Computed values

Within DFT-HSE06, monoclinic PbLa3O6 (space group C2/c) is found to have a volume of 17.9 Å³ per atom.
cubic PdCu7 (space group Fm-3m) was studied in DFT-r2SCAN, where its volume equals 12.0 Å³ per atom.
Within r²SCAN+rVV10, tetragonal AgZn2InTe4 (space group I-42m) is found to have a volume of 30.7 Å³ per atom.
Ag2CdSiSe3S (space group Cm) was studied in r²SCAN+rVV10, where its volume equals 24.3 Å³ per atom.
Within DFT-r2SCAN, triclinic CdGe2O5 (space group P-1) is found to have a volume of 11.3 Å³ per atom.
monoclinic Pd2GaTe (space group P21/c) was studied in r²SCAN+rVV10, where its volume equals 18.7 Å³ per atom.
Within r²SCAN+rVV10, CdZnSeS (space group R3m) is found to have a volume of 23.6 Å³ per atom.
orthorhombic ZnAlON (space group Pmc21) was studied in r²SCAN+rVV10, where its volume equals 11.0 Å³ per atom.